Computed values

1. HfO2 [P42/nmc]: HSE06 lattice contribution to the thermal conductivity at 300 K, maximum over all directions (Boltzmann transport, HSE06) 4.32 W/mK
2. HfZrTa2O9 [Pm]: HSE06 lattice contribution to the thermal conductivity at 300 K, maximum over all directions (Boltzmann transport, HSE06) 14.30 W/mK
3. G-type La2Si2O7, temperature: 300: HSE06 lattice contribution to the thermal conductivity at 300 K, maximum over all directions (Boltzmann transport, HSE06) 1.50 W/mK, average lattice thermal conductivity without isotope scattering at 300 K from the Boltzmann transport equation using HSE06 1.44 W/mK, 4-phonon scattering normalised by total scattering for heat-transporting modes at 300 K (phonon Boltzmann equation, HSE06 hybrid DFT) 13.1 %, κ-weighted median phonon MFP (HSE06, BTE, 300 K) 8.1 nm, BTE-calculated a-axis lattice thermal conductivity κ_L at T = 300 K at the HSE06 level 1.38 W/mK, HSE06 phonon thermal conductivity in the b direction at 300 K from Boltzmann transport theory 1.43 W/mK
4. Cu2MgIn2S5 [Cm]: HSE06 lattice contribution to the thermal conductivity at 300 K, maximum over all directions (Boltzmann transport, HSE06) 6.09 W/mK
5. Cd3BeS4 [I-42m]: HSE06 lattice contribution to the thermal conductivity at 300 K, maximum over all directions (Boltzmann transport, HSE06) 7.64 W/mK
6. B4As3P [Pmn21]: HSE06 lattice contribution to the thermal conductivity at 300 K, maximum over all directions (Boltzmann transport, HSE06) 308.68 W/mK
7. ZrSn2O6 [Pmn21], temperature: 300: HSE06 lattice contribution to the thermal conductivity at 300 K, maximum over all directions (Boltzmann transport, HSE06) 34.95 W/mK, average lattice thermal conductivity without isotope scattering at 300 K from the Boltzmann transport equation using HSE06 26.61 W/mK, 4-phonon scattering normalised by total scattering for heat-transporting modes at 300 K (phonon Boltzmann equation, HSE06 hybrid DFT) 3.0 %, κ-weighted median phonon MFP (HSE06, BTE, 300 K) 62.8 nm, BTE-calculated a-axis lattice thermal conductivity κ_L at T = 300 K at the HSE06 level 34.95 W/mK, HSE06 phonon thermal conductivity in the b direction at 300 K from Boltzmann transport theory 20.10 W/mK
8. MoO2 [Fm-3m], temperature: 300: HSE06 (remark: without scattering by spins) lattice contribution to the thermal conductivity at 300 K, maximum over all directions (Boltzmann transport, HSE06) 39.88 W/mK, average lattice thermal conductivity without isotope scattering at 300 K from the Boltzmann transport equation using HSE06 41.60 W/mK, BTE-calculated a-axis lattice thermal conductivity κ_L at T = 300 K at the HSE06 level 39.88 W/mK, HSE06 phonon thermal conductivity in the b direction at 300 K from Boltzmann transport theory 39.88 W/mK, κ_L,c (300 K, BTE, HSE06) 39.88 W/mK
9. LaNdAl2O6 [R32], temperature: 300: HSE06 lattice contribution to the thermal conductivity at 300 K, maximum over all directions (Boltzmann transport, HSE06) 8.32 W/mK, average lattice thermal conductivity without isotope scattering at 300 K from the Boltzmann transport equation using HSE06 6.58 W/mK, 4-phonon scattering normalised by total scattering for heat-transporting modes at 300 K (phonon Boltzmann equation, HSE06 hybrid DFT) 12.0 %, κ-weighted median phonon MFP (HSE06, BTE, 300 K) 3.2 nm, BTE-calculated a-axis lattice thermal conductivity κ_L at T = 300 K at the HSE06 level 5.69 W/mK, HSE06 phonon thermal conductivity in the b direction at 300 K from Boltzmann transport theory 5.69 W/mK
10. Na3In2Hf4N8F [R-3m]: HSE06 lattice contribution to the thermal conductivity at 300 K, maximum over all directions (Boltzmann transport, HSE06) 12.84 W/mK
11. Cu2Zn3O5 [I-4m2], temperature: 300: HSE06 (remark: without scattering by spins) lattice contribution to the thermal conductivity at 300 K, maximum over all directions (Boltzmann transport, HSE06) 33.55 W/mK, average lattice thermal conductivity without isotope scattering at 300 K from the Boltzmann transport equation using HSE06 28.26 W/mK, BTE-calculated a-axis lattice thermal conductivity κ_L at T = 300 K at the HSE06 level 33.55 W/mK, HSE06 phonon thermal conductivity in the b direction at 300 K from Boltzmann transport theory 33.55 W/mK, κ_L,c (300 K, BTE, HSE06) 12.70 W/mK
12. CuPdO2 [Pmna], temperature: 300: HSE06 (remark: without scattering by spins) lattice contribution to the thermal conductivity at 300 K, maximum over all directions (Boltzmann transport, HSE06) 78.32 W/mK, average lattice thermal conductivity without isotope scattering at 300 K from the Boltzmann transport equation using HSE06 79.72 W/mK, BTE-calculated a-axis lattice thermal conductivity κ_L at T = 300 K at the HSE06 level 71.62 W/mK, HSE06 phonon thermal conductivity in the b direction at 300 K from Boltzmann transport theory 73.66 W/mK, κ_L,c (300 K, BTE, HSE06) 78.32 W/mK
13. ZnBeSe2 [P-4m2], temperature: 300: HSE06 lattice contribution to the thermal conductivity at 300 K, maximum over all directions (Boltzmann transport, HSE06) 24.98 W/mK, average lattice thermal conductivity without isotope scattering at 300 K from the Boltzmann transport equation using HSE06 25.31 W/mK, 4-phonon scattering normalised by total scattering for heat-transporting modes at 300 K (phonon Boltzmann equation, HSE06 hybrid DFT) 8.4 %, κ-weighted median phonon MFP (HSE06, BTE, 300 K) 116.2 nm, BTE-calculated a-axis lattice thermal conductivity κ_L at T = 300 K at the HSE06 level 24.98 W/mK, HSE06 phonon thermal conductivity in the b direction at 300 K from Boltzmann transport theory 24.98 W/mK
14. Mg4CuAg3Sb4 [I-4m2], temperature: 300: HSE06 (remark: k-mesh untested) lattice contribution to the thermal conductivity at 300 K, maximum over all directions (Boltzmann transport, HSE06) 0.72 W/mK, average lattice thermal conductivity without isotope scattering at 300 K from the Boltzmann transport equation using HSE06 0.66 W/mK, BTE-calculated a-axis lattice thermal conductivity κ_L at T = 300 K at the HSE06 level 0.63 W/mK, HSE06 phonon thermal conductivity in the b direction at 300 K from Boltzmann transport theory 0.63 W/mK, κ_L,c (300 K, BTE, HSE06) 0.72 W/mK
15. Al2HfTi2O9 [R-3c], temperature: 300: HSE06 lattice contribution to the thermal conductivity at 300 K, maximum over all directions (Boltzmann transport, HSE06) 6.89 W/mK, average lattice thermal conductivity without isotope scattering at 300 K from the Boltzmann transport equation using HSE06 6.81 W/mK, 4-phonon scattering normalised by total scattering for heat-transporting modes at 300 K (phonon Boltzmann equation, HSE06 hybrid DFT) 3.5 %, κ-weighted median phonon MFP (HSE06, BTE, 300 K) 50.2 nm, BTE-calculated a-axis lattice thermal conductivity κ_L at T = 300 K at the HSE06 level 6.89 W/mK, HSE06 phonon thermal conductivity in the b direction at 300 K from Boltzmann transport theory 6.89 W/mK
16. delafossite CuAlO2 [R-3m], temperature: 300: HSE06 lattice contribution to the thermal conductivity at 300 K, maximum over all directions (Boltzmann transport, HSE06) 77.35 W/mK, average lattice thermal conductivity without isotope scattering at 300 K from the Boltzmann transport equation using HSE06 62.20 W/mK, 4-phonon scattering normalised by total scattering for heat-transporting modes at 300 K (phonon Boltzmann equation, HSE06 hybrid DFT) 8.3 %, κ-weighted median phonon MFP (HSE06, BTE, 300 K) 94.1 nm, BTE-calculated a-axis lattice thermal conductivity κ_L at T = 300 K at the HSE06 level 53.02 W/mK, HSE06 phonon thermal conductivity in the b direction at 300 K from Boltzmann transport theory 53.02 W/mK; vs experimental value: thermal conductivity 3.5 W/(m K) (delafossite, 298 K, bulk material)